Computed values

AlF₆Ga in R3̄, no. 148 was studied in DFT-r2SCAN, where its strongest infrared line equals 617 cm-1, its strongest infrared line's intensity equals 941 km/mol, its total infrared intensity equals 2588 km/mol and its highest polar longitudinal frequency equals 750 cm-1.
B₂Na₂O₁₀TeY₂ in P2₁/c, no. 14 was studied in DFT-r2SCAN, where its strongest infrared line equals 1377 cm-1, its strongest infrared line's intensity equals 2839 km/mol, its total infrared intensity equals 13022 km/mol and its highest polar longitudinal frequency equals 1463 cm-1.